Calculated properties

HISS predicts that a Tl-for-In substitution (Tl_{In}) in Ba₂Mg₄InGa₃ (space group P-4m2, tetragonal) (1/4 substitution) has a N(E) within ~0.4 eV of EF of 0.511 states/eV per atom.
SevenNet-0 (machine-learned potential) gives LaY4P5 (space group Immm) a B0 of 82 GPa.
r2SCAN+SOC gives Au₈Cu₇Mo (space group Cmmm, orthorhombic) (far configuration) a N(E) within ~0.4 eV of EF of 0.415 states/eV per atom.
DFT-PBEsol predicts that Zr₄Ag (space group I4/m, tetragonal) has a V/N of 20.8 Å³/atom.
optB88-vdW predicts that La₂Ni₃ZnSi₄ (space group P-4m2, tetragonal) has a N(E) within ~0.4 eV of EF of 0.444 states/eV per atom.
r2SCAN+rVV10 gives a neutral Ti vacancy (V_{Ti}) in TiMnO₄ (space group Cccm, orthorhombic) (simulation box of 36 atoms) a total spin magnetic moment of the cell of 14 Bohr magnetons and a largest local magnetic moment (spin contribution) of 2.594 Bohr magnetons.
AM05 predicts that a LiSrP(11-20) slab (space group P6₃/mmc, hexagonal) (thickness t = 4.3 Å) has an ionization potential of 2.09 eV.
DFT-HSE06 gives a neutral O self-interstitial (Oᵢ) in Ba₃Ti₂SnO₉ (space group Cmm2, orthorhombic) (pure-element reservoirs, 30-atom supercell) (remark: doubtful: it includes the strain energy of another functional's geometry) a formation energy E_f of 1.76 eV.